DD-RSH-CAM gives La_{In} in ordered In0.25Al0.75As in P-43m, no. 215 (chemically ordered alloy) a nearest-neighbour La–As distance, charge state +1 of 2.85 Å, a Δr(La) from the lattice site, q = +1 of 0.41 Å, a nearest-neighbour La–As distance, charge state 0 of 2.84 Å and a Δr(La) from the lattice site, q = 0 of 0.06 Å.